First-principles data

Q: What does PBEsol give for Hf4AsC2S (P-6m2) (on the lattice of Hf4AuC2S)?
A: The density of states within about 0.2 eV of the Fermi energy is 0.298 states/eV per atom.

Q: What does r2SCAN+D3(BJ)-ATM give for ZrMo (#129)?
A: The density of states within about 0.2 eV of the Fermi energy is 0.960 states/eV per atom, the direction-averaged ω$_{p}$ is 5.354 eV, the intraband plasma frequency ω$_{p}$ (E ∥ ab) is 5.749 eV, the Drude plasma energy ħω_p along the c axis is 4.461 eV, the orientation-averaged ρλ product is 8.760 10⁻¹⁶ Ω m² and the basal-plane resistivity scaling figure of merit (ρ$_{0λ}$) is 7.514 10⁻¹⁶ Ω m².

Q: What does LAK give for AgInGa2 (Pmm2) (on the lattice of AgInSn2) (remark: doubtful)?
A: The density of states within about 0.2 eV of the Fermi energy is 0.469 states/eV per atom and the average Fermi velocity is 7.584 10⁵ m/s.

Q: What does vdW-DF3-opt1 give for K$_{2}$AuBr$_{2}$Cl$_{2}$ (#65)?
A: The density of states within about 0.2 eV of the Fermi energy is 0.413 states/eV per atom.

Task: estimate the PBEsol result for VAu5 (P2/m) (+1.5% biaxial strain in the (001) plane).
Answer: density of states within about 0.4 eV of the Fermi energy 0.700 states/eV per atom, ω$_{max}$(Γ) of the simulation cell 191.9 cm⁻¹, maximum local spin moment 2.330 μ_B, strain energy E$_{s}$ 2.561 meV per atom and average of the two in-plane principal stresses (tension taken as positive) 1.482 GPa

Task: estimate the mBEEF result for BaSr$_{2}$CaSe$_{4}$ (#10) (-2% [100] uniaxial strain).
Answer: strain energy E$_{s}$ 2.842 meV per atom and uniaxial tensile stress (negative in compression) -1.314 GPa

Task: estimate the PET-OMAD-S (machine-learned potential) result for stannite Cu$_{2}$ZnSiTe$_{4}$ (#121) (+1.5% [110] uniaxial strain).
Answer: frequency of the lowest Γ-point optical mode (negative values denote imaginary frequencies) 51.16 cm⁻¹

Q: What does RS-DDH give for chalcopyrite BeSiAs2 (I-42d)?
A: The computed bandgap energy is 1.61 eV.

Q: What does HSE06 give for MgZn$_{2}$SSe$_{2}$ (#119)?
A: The length of lattice vector a is 4.012 angstrom, the c-axis length is 17.16 angstrom, the ρ is 4.151 g/cm^3 and the mean nearest-neighbour distance is 2.438 angstrom.

Q: What does PBEsol give for Pd$_{2}$Si (#129)?
A: The basal-plane resistivity scaling figure of merit (ρ$_{0λ}$) is 27.71 10⁻¹⁶ Ω m², the out-of-plane (c-axis) ρλ product is 37.58 10⁻¹⁶ Ω m², the Poisson's ratio (Voigt–Reuss–Hill average) is 0.358, the longitudinal wave velocity of the polycrystalline aggregate is 5.379 km/s, the speed of sound (shear waves, polycrystal) is 2.529 km/s and the Debye temperature from elastic wave velocities is 349.0 K.
Measurements on Pd2Si (P-62m) find a Debye temperature of 337 K (calorimetric, low-temperature specific heat).

Task: estimate the PET-MAD-S 1.6 (machine-learned potential) result for Ra$_{2}$AsPH$_{2}$ (#6).
Answer: mixing enthalpy with respect to R3m RaAsH and R3m RaPH 4.540 meV per atom

Task: estimate the PBE0 result for Ag$_{2}$HgSiTe$_{4}$ (#121).
Answer: computed bandgap energy 1.22 eV

Q: What does HISS give for ZnHgTe$_{2}$ (#31) (at 1 gigapascals)?
A: The computed lowest direct band-gap energy E$_{dir}$ is 1.318 eV.

Q: What does LDA give for wurtzite CdO (initial space group Cmc21) (remark: doubtful: it includes the strain energy of another functional's geometry)?
A: The energy relative to wurtzite is -0.020 meV per atom.

Q: What does HISS give for BAl3N2P2 (P3m1) (remark: without LO-TO splitting)?
A: The highest optical phonon frequency at Γ is 1294 cm⁻¹.

Task: estimate the PBEsol result for Na$_{2}$LiVS$_{2}$Se$_{2}$ (#3).
Answer: electron band mass 2.19 mₑ